We ran r²SCAN+rVV10 with HSE06 band edges on the InGaO3(0001) (P63/mmc)/ZrSe2(0001) (P-3m1) interface and found that its valence band discontinuity ΔEv (positive if higher in InGaO3) is -2.01 eV and its conduction band discontinuity ΔEc (positive if higher in InGaO3) is 0.442 eV.
We ran r²SCAN+rVV10 with HSE06 band edges on the RbYS2(0001) (R-3m)/MoTe2(0001) (P63/mmc) interface and found that its valence band discontinuity ΔEv (positive if higher in RbYS2) is 0.677 eV and its conduction band discontinuity ΔEc (positive if higher in RbYS2) is 2.69 eV.
When the SrZrO3(001) (Pnma)/TiCoSb(110) (F-43m) interface is calculated with r²SCAN+rVV10 with HSE06 band edges, the valence band discontinuity ΔEv (positive if higher in SrZrO3) is -3.52 eV and the conduction band discontinuity ΔEc (positive if higher in SrZrO3) is 0.388 eV.
We ran r²SCAN+rVV10 with HSE06 band edges on the Ge(111) (Fd-3m)/SrAl4O7(110) (C2/c) interface and found that its valence band discontinuity ΔEv (positive if higher in Ge) is 3.93 eV and its conduction band discontinuity ΔEc (positive if higher in Ge) is -0.990 eV.
We ran r²SCAN+rVV10 with HSE06 band edges on the PtP2(100) (Pa-3)/Pb2ZrTiO6(110) (I4mm) [perovskite (100)] interface and found that its valence band discontinuity ΔEv (positive if higher in PtP2) is 1.93 eV.
We ran r²SCAN+rVV10 with HSE06 band edges on the PbTe(110) (Fm-3m)/GdScO3(100) (Pnma) interface, fit 2 (remark: 4f levels left out) and found that its valence band discontinuity ΔEv (positive if higher in PbTe) is 2.73 eV and its conduction band discontinuity ΔEc (positive if higher in PbTe) is -3.16 eV.
We ran r²SCAN+rVV10 with HSE06 band edges on the KDyS2(0001) (R-3m)/Ag3PSe4(010) (Pmn21) interface (remark: 4f levels left out) and found that its valence band discontinuity ΔEv (positive if higher in KDyS2) is 1.17 eV and its conduction band discontinuity ΔEc (positive if higher in KDyS2) is 3.00 eV.
When I41/a SrZnF4(101) on P63/mmc MoS2(0001) is calculated with r²SCAN+rVV10 with HSE06 band edges, the valence band discontinuity ΔEv (positive if higher in SrZnF4) is -3.26 eV and the conduction band discontinuity ΔEc (positive if higher in SrZnF4) is 2.95 eV.
When the Y2Ti2O7(100) (Fd-3m)/Ca2ZnN2(001) (I4/mmm) interface is calculated with r²SCAN+rVV10 with HSE06 band edges, the valence band discontinuity ΔEv (positive if higher in Y2Ti2O7) is -2.74 eV and the conduction band discontinuity ΔEc (positive if higher in Y2Ti2O7) is 0.163 eV.
When the KLuS2(10-11) (R-3m)/Si(100) (Fd-3m) interface, fit 2 is calculated with r²SCAN+rVV10 with HSE06 band edges, the valence band discontinuity ΔEv (positive if higher in KLuS2) is -1.61 eV and the conduction band discontinuity ΔEc (positive if higher in KLuS2) is 0.558 eV.
We ran r²SCAN+rVV10 with HSE06 band edges on R-3c Fe2O3(0001) on P6322 BaAl2O4(10-10), fit 2 and found that its valence band discontinuity ΔEv (positive if higher in Fe2O3) is 0.467 eV and its conduction band discontinuity ΔEc (positive if higher in Fe2O3) is -1.72 eV.
We ran r²SCAN+rVV10 with HSE06 band edges on the InSb(110) (F-43m)/ZnSnP2(110) (I-42d) interface and found that its valence band discontinuity ΔEv (positive if higher in InSb) is 0.418 eV and its conduction band discontinuity ΔEc (positive if higher in InSb) is -1.21 eV.
We ran r²SCAN+rVV10 with HSE06 band edges on the CsPbBr3(010) (Pnma)/InP(100) (F-43m) interface and found that its valence band discontinuity ΔEv (positive if higher in CsPbBr3) is 0.145 eV and its conduction band discontinuity ΔEc (positive if higher in CsPbBr3) is 0.431 eV.
We ran r²SCAN+rVV10 with HSE06 band edges on the InTaO4(110) (P2/c)/Ca2Al2O5(010) (Ima2) interface, fit 2 and found that its valence band discontinuity ΔEv (positive if higher in InTaO4) is -1.28 eV and its conduction band discontinuity ΔEc (positive if higher in InTaO4) is -1.21 eV.
We ran r²SCAN+rVV10 with HSE06 band edges on P63/mmc WS2(0001) on P21/c As2S3(010) and found that its valence band discontinuity ΔEv (positive if higher in WS2) is 0.777 eV and its conduction band discontinuity ΔEc (positive if higher in WS2) is -0.424 eV.
When F-43m SiC(110) on Fd-3m La2Zr2O7(110) is calculated with r²SCAN+rVV10 with HSE06 band edges, the valence band discontinuity ΔEv (positive if higher in SiC) is 1.34 eV and the conduction band discontinuity ΔEc (positive if higher in SiC) is -1.99 eV.
When the CaO2(001) (I4/mmm)/MoSe2(0001) (P63/mmc) interface is calculated with r²SCAN+rVV10 with HSE06 band edges, the valence band discontinuity ΔEv (positive if higher in CaO2) is -1.12 eV and the conduction band discontinuity ΔEc (positive if higher in CaO2) is 2.59 eV.
We ran r²SCAN+rVV10 with HSE06 band edges on the CsICl2(11-20) (R-3m)/Si(100) (Fd-3m) interface, fit 3 and found that its valence band discontinuity ΔEv (positive if higher in CsICl2) is -0.752 eV and its conduction band discontinuity ΔEc (positive if higher in CsICl2) is 1.34 eV.
We ran r²SCAN+rVV10 with HSE06 band edges on the InGaAs2(100) (P-4m2) [zincblende (110)]/KMgF3(100) (Pm-3m) interface and found that its valence band discontinuity ΔEv (positive if higher in InGaAs2) is 5.10 eV and its conduction band discontinuity ΔEc (positive if higher in InGaAs2) is -4.14 eV.
We ran r²SCAN+rVV10 with HSE06 band edges on P4/nmm LaOF(100) on P3121 BaZnO2(01-12) and found that its valence band discontinuity ΔEv (positive if higher in LaOF) is -0.610 eV and its conduction band discontinuity ΔEc (positive if higher in LaOF) is 1.80 eV.
We ran r²SCAN+rVV10 with HSE06 band edges on the Bi2Al4O9(001) (Pbam)/ZrOS(100) (P213) interface, fit 3 and found that its valence band discontinuity ΔEv (positive if higher in Bi2Al4O9) is -0.368 eV and its conduction band discontinuity ΔEc (positive if higher in Bi2Al4O9) is 0.00963 eV.
We ran r²SCAN+rVV10 with HSE06 band edges on the SrMg2Bi2(10-11) (P-3m1)/CuBS2(103) (I-42d) interface and found that its valence band discontinuity ΔEv (positive if higher in SrMg2Bi2) is 1.81 eV and its conduction band discontinuity ΔEc (positive if higher in SrMg2Bi2) is -0.359 eV.
We ran r²SCAN+rVV10 with HSE06 band edges on the SnO2(110) (P42/mnm)/Ag3PS4(100) (Pmn21) interface and found that its valence band discontinuity ΔEv (positive if higher in SnO2) is -2.31 eV and its conduction band discontinuity ΔEc (positive if higher in SnO2) is -1.75 eV.
When the AlP(110) (F-43m)/ZnS(110) (F-43m) interface is calculated with r²SCAN+rVV10 with HSE06 band edges, the valence band discontinuity ΔEv (positive if higher in AlP) is 0.725 eV and the conduction band discontinuity ΔEc (positive if higher in AlP) is -0.414 eV.
We ran r²SCAN+rVV10 with HSE06 band edges on the TiO2(110) (P42/mnm)/CuBS2(101) (I-42d) interface and found that its valence band discontinuity ΔEv (positive if higher in TiO2) is -2.19 eV and its conduction band discontinuity ΔEc (positive if higher in TiO2) is -1.56 eV.
When the YI3(0001) (R-3)/Ag3AsS4(010) (Pmn21) interface is calculated with r²SCAN+rVV10 with HSE06 band edges, the valence band discontinuity ΔEv (positive if higher in YI3) is -0.678 eV and the conduction band discontinuity ΔEc (positive if higher in YI3) is 1.11 eV.
When the MgF2(100) (P42/mnm)/Ga2Te5(100) (I4/m) interface is calculated with r²SCAN+rVV10 with HSE06 band edges, the valence band discontinuity ΔEv (positive if higher in MgF2) is -5.06 eV and the conduction band discontinuity ΔEc (positive if higher in MgF2) is 3.08 eV.
When the Sr2Si(100) (Pnma)/K2PtCl4(001) (P4/mmm) interface is calculated with r²SCAN+rVV10 with HSE06 band edges, the valence band discontinuity ΔEv (positive if higher in Sr2Si) is 2.57 eV and the conduction band discontinuity ΔEc (positive if higher in Sr2Si) is 0.291 eV.
When the Bi2In4S9(001) (P21/m)/LaAlO3(110) (Pm-3m) interface, fit 2 is calculated with r²SCAN+rVV10 with HSE06 band edges, the valence band discontinuity ΔEv (positive if higher in Bi2In4S9) is 1.88 eV and the conduction band discontinuity ΔEc (positive if higher in Bi2In4S9) is -0.682 eV.
When P-4m2 Ga2AsP(100) [zincblende (110)] on Pnma SrIn2O4(001) is calculated with r²SCAN+rVV10 with HSE06 band edges, the valence band discontinuity ΔEv (positive if higher in Ga2AsP) is 3.07 eV and the conduction band discontinuity ΔEc (positive if higher in Ga2AsP) is 1.34 eV.
We ran r²SCAN+rVV10 with HSE06 band edges on the K2PdCl6(110) (Fm-3m)/BaTiO3(110) (P4mm) interface and found that its valence band discontinuity ΔEv (positive if higher in K2PdCl6) is -1.10 eV and its conduction band discontinuity ΔEc (positive if higher in K2PdCl6) is -2.24 eV.
When the Ca2Ta2O7(100) (Fd-3m)/Ca3Ti2O7(100) (Cmc21) interface is calculated with r²SCAN+rVV10 with HSE06 band edges, the valence band discontinuity ΔEv (positive if higher in Ca2Ta2O7) is 0.313 eV and the conduction band discontinuity ΔEc (positive if higher in Ca2Ta2O7) is -0.00746 eV.